DFT results

Compound	Space group	Functional	Maximum PM-phase persistent d-shell moment [μB]	Maximum instantaneous local moment of a d shell [μB]	Mass enhancement m*/m
hcp palladium	P63/mmc	PBEsol+DMFT	0.141	0.735	1.315